Simulation summary

At the r2SCAN+rVV10 level, PdGaO2 (R-3m) shows an electronic DOS in a window of about ±0.2 eV centered on the Fermi energy of 0.110 states/eV per atom, a ħω_p (directional average) of 3.941 eV, an ω_p (basal plane) of 4.767 eV, a free-carrier plasma energy in the c direction of 1.069 eV, a mean ρ_0 × λ over crystal directions of 24.38 10⁻¹⁶ Ω m² and a ρλ perpendicular to the c-axis of 16.66 10⁻¹⁶ Ω m². At the r2SCAN level, Cu6AlGe (P-6m2) shows an electronic DOS in a window of about ±0.2 eV centered on the Fermi energy of 0.308 states/eV per atom.